Simulation summary

Ba2HgAs2 [No. 36] by TPSS (remark: doubtful: it includes the strain energy of another functional's geometry) -> formation energy from the elements -0.97 eV per atom
YBiO2I2, freestanding sheet by LDA (remark: doubtful) -> IP 6.40 eV